Simulation summary

r²SCAN+rVV10 gives antipolar Pbca-HfO₂ with 6.25% of the host cations replaced by indium and 1.56% of the oxygen sites left vacant to compensate (in-plane cell vectors of the polar phase's (111) plane scaled by -2% biaxial strain, own orientation of lowest energy, one special quasi-random Hf₃₀In₂O₆₃ cell) a mean qB(In) of 2.02 e, a mean qB(Hf) of 2.72 e and a mean qB(O) of -1.36 e.